DFT results

reaction Rh(acac)3* → Rh(acac)2* + acac* on Rh(211) precovered with 0.6 CH₃ per nm², 1.78 nm² cell, acac: acetylacetonate | harmonic transition-state theory on RPBE//rev-vdW-DF2 (remark: DFT didn't follow the whole path; may be too fast, as any rise to the separated fragments isn't counted) | log₁₀ of the forward rate constant k_f (s⁻¹) at 200 °C: -2.6 | log₁₀ of the forward rate constant k_f (s⁻¹) at 300 °C: 0.1 | log₁₀ of the forward rate constant k_f (s⁻¹) at 400 °C: 2.0
reaction Al(CH3)2(Cp)* → Al(CH3)(Cp)* + CH₃* on Al/Ir-terminated IrAl(110) | harmonic transition-state theory on RPBE//rev-vdW-DF2 (remark: an adsorbate's ring lies on the surface, and has nearly left its metal; close to its periodic image, so may depend on the cell's size) | log₁₀ of the forward rate constant k_f (s⁻¹) at 200 °C: 9.3 | log₁₀ of the forward rate constant k_f (s⁻¹) at 300 °C: 10.0 | log₁₀ of the forward rate constant k_f (s⁻¹) at 400 °C: 10.4 | log10 of the backward rate constant in site⁻¹ s⁻¹ at 300 °C and unit coverages: 5.1
decomposition of SiBrI* into SiI* and Br* over the Mo/Si-terminated (110) facet of MoSi₂ in its tetragonal phase | harmonic transition-state theory on rev-vdW-DF2 (remark: this method missed its lab check on barriers; no saddle, as the path falls straight to the products) | log₁₀ of the forward rate constant k_f (s⁻¹) at 200 °C: 12.3 | log₁₀ of the forward rate constant k_f (s⁻¹) at 300 °C: 12.3 | log₁₀ of the forward rate constant k_f (s⁻¹) at 400 °C: 12.3 | log10 of the backward rate constant in site⁻¹ s⁻¹ at 300 °C and unit coverages: 10.7
the reaction MoO2Cl2* → MoO2Cl* + Cl* on Mo(110) precovered with 10.7 O per nm², 1.12 nm² cell | harmonic transition-state theory on rev-vdW-DF2 (remark: this method missed its lab check on clean surfaces' barriers; the layer rearranges into a higher form than its reference, and a lower one may exist; an adsorbed state may be short-lived; it may split as it lands; the layer has a lower arrangement that the search missed; the saddle has no imaginary mode on a rigid slab; DFT didn't follow the whole path; may be too fast, as any rise to the separated fragments isn't counted) | log₁₀ of the forward rate constant k_f (s⁻¹) at 200 °C: 11.3 | log₁₀ of the forward rate constant k_f (s⁻¹) at 300 °C: 11.5 | log₁₀ of the forward rate constant k_f (s⁻¹) at 400 °C: 11.6
reaction Co(CH3C(O)CHC(CH2)O)(acac)* → Co(acac)* + CH3C(O)CHC(CH2)O* on Si-terminated CoSi2(111), acac: acetylacetonate | harmonic transition-state theory on rev-vdW-DF2 (remark: this method missed its lab check on barriers; the saddle has no imaginary mode on a rigid slab; the barrier may be too low, as DFT didn't follow the whole path) | log₁₀ of the forward rate constant k_f (s⁻¹) at 200 °C: 11.7 | log₁₀ of the forward rate constant k_f (s⁻¹) at 300 °C: 11.8 | log₁₀ of the forward rate constant k_f (s⁻¹) at 400 °C: 11.9 | log10 of the backward rate constant in site⁻¹ s⁻¹ at 300 °C and unit coverages: 5.7
decomposition of Al(CH₃)Cl* to AlCl* + CH₃* on Al(CH₃)-covered Al/Rh-terminated RhAl(110) at 5.9 Al(CH₃)/nm², 1.01 nm² cell | harmonic transition-state theory on RPBE//rev-vdW-DF2 (remark: the layer rearranges into a higher form than its reference, and a lower one may exist; a lower path, on which other bonds change too, may exist; only an estimate, as no saddle converged) | log₁₀ of the forward rate constant k_f (s⁻¹) at 200 °C: -24.4 | log₁₀ of the forward rate constant k_f (s⁻¹) at 300 °C: -17.9 | log₁₀ of the forward rate constant k_f (s⁻¹) at 400 °C: -13.3 | log10 of the backward rate constant in site⁻¹ s⁻¹ at 300 °C and unit coverages: -6.8
the reaction CH3O* → CH3* + O* on Al-terminated NiAl(100) | harmonic transition-state theory on rev-vdW-DF2 (remark: this method missed its lab check on barriers) | log₁₀ of the forward rate constant k_f (s⁻¹) at 200 °C: -1.7 | log₁₀ of the forward rate constant k_f (s⁻¹) at 300 °C: 1.1 | log₁₀ of the forward rate constant k_f (s⁻¹) at 400 °C: 3.0 | log10 of the backward rate constant in site⁻¹ s⁻¹ at 300 °C and unit coverages: -11.0
bond scission in SiClOCH₃* yielding SiOCH₃* + Cl* on Si-terminated HfSi(210) (axes chosen so that b < c < a) | harmonic transition-state theory on RPBE//rev-vdW-DF2 | log₁₀ of the forward rate constant k_f (s⁻¹) at 200 °C: 12.0 | log₁₀ of the forward rate constant k_f (s⁻¹) at 300 °C: 12.2 | log₁₀ of the forward rate constant k_f (s⁻¹) at 400 °C: 12.3 | log10 of the backward rate constant in site⁻¹ s⁻¹ at 300 °C and unit coverages: 9.0
the reaction CH3I* → CH3* + I* on Si-terminated ZrSi2(021) (axes c < a < b) | harmonic transition-state theory on r²SCAN+rVV10//rev-vdW-DF2 (remark: the same calculation in rev-vdW-DF2 missed its lab check on barriers) | log₁₀ of the forward rate constant k_f (s⁻¹) at 200 °C: 5.0 | log₁₀ of the forward rate constant k_f (s⁻¹) at 300 °C: 6.4 | log₁₀ of the forward rate constant k_f (s⁻¹) at 400 °C: 7.3 | log10 of the backward rate constant in site⁻¹ s⁻¹ at 300 °C and unit coverages: -14.5 | reactive sticking coefficient at 300 °C (log10): -2.8
reaction Ru(CH2CHCH2)2(cod)* → Ru(CH2CHCH2)(CH2CHCH)(cod)* + H* on Ru(0001) precovered with 1.9 CH2CHCH2 per nm², 1.59 nm² cell, cod: 1,5-cyclooctadiene | harmonic transition-state theory on r²SCAN+rVV10//rev-vdW-DF2 (remark: the same calculation in rev-vdW-DF2 missed its lab check on clean surfaces' barriers; may be too fast, as any rise to the separated fragments isn't counted) | log₁₀ of the forward rate constant k_f (s⁻¹) at 200 °C: 12.5 | log₁₀ of the forward rate constant k_f (s⁻¹) at 300 °C: 12.6 | log₁₀ of the forward rate constant k_f (s⁻¹) at 400 °C: 12.7
step WOF₄* + H* -> WOF₃* + HF* on Si-terminated tetragonal WSi₂(112) at 7.2 H per nm² precoverage, 1.24 nm² cell | harmonic transition-state theory on r²SCAN+rVV10//rev-vdW-DF2 (remark: the same calculation in rev-vdW-DF2 missed its lab check on clean surfaces' barriers; the layer rearranges into a higher form than its reference, and a lower one may exist; may be too fast, as any rise to the separated fragments isn't counted) | log₁₀(k_1/s⁻¹), forward step, per site with θ = 1 for each adsorbed reactant, T = 200 °C: -1.5 | log₁₀(k_1/s⁻¹), forward step, per site with θ = 1 for each adsorbed reactant, T = 300 °C: 1.1 | log₁₀(k_1/s⁻¹), forward step, per site with θ = 1 for each adsorbed reactant, T = 400 °C: 2.9
BF₃* → BF₂* + F* on Ir(100) | harmonic transition-state theory on RPBE//rev-vdW-DF2 | log₁₀ of the forward rate constant k_f (s⁻¹) at 200 °C: 1.3 | log₁₀ of the forward rate constant k_f (s⁻¹) at 300 °C: 3.0 | log₁₀ of the forward rate constant k_f (s⁻¹) at 400 °C: 4.3 | log10 of the backward rate constant in site⁻¹ s⁻¹ at 300 °C and unit coverages: 10.6 | reactive sticking coefficient at 300 °C (log10): -12.5